First-principles data

Q: What does LDA (VWN) give for WVC (Pmn2$_{1}$)?
A: The electronic DOS in a window of about ±0.2 eV centered on the Fermi energy is 0.513 states/eV per atom.